DFT results

Crystal & Symmetry & Case & Functional & Elastic strain energy [meV atom⁻¹] & Average in-plane stress (σ$_{xx}$ + σ$_{yy}$)/2 (tensile > 0) [GPa] \\
\hline
monoclinic ordered BeSnP$_{0.5}$As$_{1.5}$ & C2 & biaxially strained by +1.5% in the (001) plane & PET-OMAD-S (machine-learned potential) & 3.477 & 1.733 \\
epsilon-TiO & - & biaxially strained by +1.5% in the (0001) plane & PET-OMat-S (machine-learned potential) & 6.442 & 6.300 \\
tetragonal MgLuNO & P4/mmm & biaxially strained by +2% in the (110) plane & rev-vdW-DF2 & 10.65 & 6.724 \\
Bi2O2Se & I4/mmm & +3% biaxial strain in the (110) plane, other dimensions held & PBEsol+D3 & 18.92 & 5.041 \\